An In atom (bonded to 5 O; 3.16 Å from the defect) at an O vacancy holding two H (charge +2; as one H on metal and a hydroxyl; the missing O was bonded to 3 In; nearest metals In at 1.8 Å, In at 2.2 Å, In at 2.3 Å, In at 3.7 Å and In at 3.7 Å) in a-In-Ga-O (cation ratio In:Ga = 3:1) was studied in HSE06 on r2SCAN geometries (remark: such values missed their lab check, which had only other elements; a learned potential made the glass), where its ¹¹⁵In C_Q equals -442 MHz.
Within r2SCAN with a full core hole, an O atom (neighbours Ga at 1.86 Å (which has 4 O), Zn at 1.94 Å (4 O), In at 2.32 Å (6 O), In at 2.40 Å (6 O)) in InGaZnO$_4$ (amorphous, low density, 5.53 g/cm³) (defect-free, melt-quenched sample 4, broadened by 1 eV, energy scale aligned to the experimental peak of ZnO) (remark: not checked against measurements; a learned potential made the glass) is found to have a maximum cross-section σ$_{max}$ of the 1st of 3 O K-edge absorption peaks of 0.94 Mb, a σ$_{peak}$ (O K-edge, 2nd of 3 peaks) of 1.05 Mb and an O K-edge absorption cross section at the 3rd of 3 peaks of 0.41 Mb.
Within ωB97M-V/C-PCM//B3LYP-D4, the aqueous cleavage of the Si-O bond of SiF3-OSiH3 (a cluster model of SiO2) by NH2O⁻ (3 further explicit waters, etchant at 1 mol/L, associative path) (remark: this method missed its lab check) is found to have a free energy ΔG at 25 °C of transition state 4 (formation of the Si-O bond) relative to the free reactants of -44.7 kJ/mol, a ΔG of adduct intermediate IM4 with respect to the separate reactants at 25 °C of -83.7 kJ/mol, a Gibbs energy of the fifth transition state relative to the separated reactants (Si-O breaks and H transfer, 25 °C) of -33.8 kJ/mol and a ΔG$_{PC}$ relative to isolated reactants (T = 25 °C) of -69.3 kJ/mol.
the reaction NiCl2* + SiH3* → NiCl* + SiH3Cl* on Ni/Si-terminated NiSi(111) was studied in r2SCAN+rVV10//rev-vdW-DF2 (remark: this method puts whole depositions too far uphill), where its energy change of the surface reaction, each species adsorbed on its own equals 0.74 eV.
The reaction [C2H3O2]* + Mo(NtBu)2(NMe2)2 → NMe2* + [C2H3O2]Mo(NtBu)2(NMe2) (Mo(NtBu)2(NMe2)2 = bis(tert-butylimido)bis(dimethylamido)molybdenum) at a full inhibitor layer of acetic acid (bound by AcOH + OH* → C2H3O2* + H2O; 3.4 per nm²), less one molecule per cell, on a-SiO$_2$ with an OH site density of 4.1 sites/nm² (1.45 nm² surface unit cell) was studied in HSE06-D3(BJ)//r2SCAN+rVV10 (remark: not checked against measurements; one patch of a glass that a learned potential made; the slab has a lower form), where its ΔE$_r$ for forming the adsorbed products from the non-interacting reactants equals -1.03 eV.
Au$_{\mathrm{Ga}}$ in zinc-blende gallium phosphide (spin magnetic moments of 2 and 1 μB in charge states 0 and -1, respectively) was studied in DD-r2SCAN (remark: the spin is unsure; such values missed their lab check), where its vertical emission energy for radiative electron capture at charge state 0 equals 1.58 eV, its optical ionization energy (vertical) for electron detrapping from charge -1 equals 1.86 eV, its vertical photoluminescence energy for hole capture at charge -1 equals 0.49 eV and its vertical photoionization energy for hole emission from charge state 0 equals 0.78 eV.
Within r2SCAN on r2SCAN+rVV10 geometries, N in place of O at the 180° domain wall on (010) in polar orthorhombic (Pca21) HfO2 (with the tetragonal pattern reversed and the polar layers in register, which is locally Pbca, charge -1, defect at (0.25, 0.25, 0.25) of the non-polar parent's cell, 4-fold O site, one defect per 53 Å² of wall) (remark: not checked against measurements; uncorrected for its images' field, which can attract the wall) is found to have a defect–domain-wall binding energy (positive = attractive) of 0.009 eV and an absolute energy difference between the two domains of 0.000 eV.
Within rev-vdW-DF2//r2SCAN+rVV10, SiCl4 adsorbed on bare monoclinic ZrO2(-111) (coverage 0.75 per nm², intact) (remark: not checked against measurements; at best metastable, as a reacted form is lower in r2SCAN+rVV10) is found to have an E$_{slab}$+ads − E$_{slab}$ − E$_{ads}$,free of -1.43 eV.